Simulation summary

1. monoclinic InGaScAlO6 in Cm, monoclinic: PBE (remark: doubtful: it includes the strain energy of another functional's geometry) formation energy referenced to the Cm phases of InGaAl2O6 and InGaSc2O6 -41.48 meV atom⁻¹